[RPBE] diffusion of the pair of substitutional O and a vacancy on N sites along the (0001) twin boundary in WC-type TaN (remark: not checked against measurements): defect segregation energy with respect to bulk TaN (negative = bound) = -1.79 eV